Computed values

Ga4AlP5 in Cm, no. 8, neutral Va(P) (site 4 of 5), cell size N_atoms = 30 | PBEsol | calculated widest gap near the Fermi level 0.874 eV | calculated gap between filled and empty levels 0.000 eV
W4Se7Te in P3m1, neutral Se interstitial, 36-atom cell | PBE | calculated widest gap near the Fermi level 0.602 eV | calculated gap between filled and empty levels 0.602 eV